{"compound": "cubic SnRuCoTa", "space_group": "F-43m, no. 216", "method": "r2SCAN", "sizes of spin moments (with spin-orbit coupling, Co) [μB]": 1.65, "sizes of spin moments (with spin-orbit coupling, Ru) [μB]": 0.32, "net spin moment (with spin-orbit coupling) [μB per formula unit]": 2.00}
{"compound": "monoclinic NpLa3Sr2N6", "space_group": "C2/m, no. 12", "method": "r2SCAN shifted to the HSE06 gap", "theoretical onset above band gap [eV]": 0.00, "onset of direct absorption at 10 per μm [eV]": 1.45, "direct absorption at 589 nm [per μm]": 4.4, "efficiency of an ideal solar cell 0.5 μm thick by direct absorption [%]": 33.3}
{"compound": "trigonal PdTl2F6", "space_group": "P-3m1, no. 164", "method": "HSE06", "theoretical least direct gap [eV]": 3.13, "theoretical band gap with spin-orbit coupling [eV]": 3.06, "theoretical least direct gap with spin-orbit coupling [eV]": 3.13}
{"compound": "orthorhombic InPt2La", "space_group": "Amm2, no. 38", "method": "r2SCAN", "quadrupole coupling size (In) [MHz]": 123, "highest NQR line (In) [MHz]": 18.8}
{"compound": "hexagonal Zn4Au6Ca", "space_group": "P-6m2, no. 187", "method": "r2SCAN", "colour CIELAB (L*)": 92, "colour CIELAB (a*)": -2, "colour CIELAB (b*)": 8, "colour CIELAB (C*)": 8}
{"compound": "rhombohedral Sr3Na6P4S16", "space_group": "R3m, no. 160", "method": "r2SCAN", "mean Bader charge (Na) [e]": 0.87, "mean Bader charge (Sr) [e]": 1.56, "mean Bader charge (P) [e]": 1.52, "mean Bader charge (S) [e]": -1.00}
{"compound": "Na4CuTeO6", "space_group": "C2/c", "method": "r2SCAN+U", "mean Bader basin volume (Na) [Å³]": 7.9, "mean Bader basin volume (Cu) [Å³]": 11.3, "mean Bader basin volume (Te) [Å³]": 8.8, "mean Bader basin volume (O) [Å³]": 14.9}
{"compound": "tetragonal Ti2CaSrN4", "space_group": "P4mm, no. 99", "method": "r2SCAN", "electron density of states mass [m_e]": 1.1, "effective density of conduction states at 300 K [per cm³]": 2.9e+19, "distance to the next conduction band [eV]": 1.70, "hole mass [m_e]": 0.58, "hole density of states mass [m_e]": 1.4, "effective density of valence states at 300 K [per cm³]": 4e+19}